Simulation summary

formula & space group & system & theory & result \\
\hline
argutite (GeO$_2$) & - & - & DFT-HSE06 & germanium–oxygen distance for the 4 closest oxygen neighbors 1.88 Å; Ge–O stretching force constant for the 4 nearest O neighbors 8.5 eV/Å²; interatomic distance r between Ge and its 5th–6th closest O atoms 1.91 Å; k$_{stretch}$(Ge–O) for the 5th–6th nearest O 5.4 eV/Å² \\
ZnInGaO4 & R3m & Ge on Ga's site, ordered model, charge +1 & DFT-HSE06 & germanium–oxygen distance for the 3 closest oxygen neighbors 1.84 Å; Ge–O stretching force constant for the 3 nearest O neighbors 12.2 eV/Å²; interatomic distance r between Ge and its 4th–5th closest O atoms 1.89 Å; k$_{stretch}$(Ge–O) for the 4th–5th nearest O 7.6 eV/Å² \\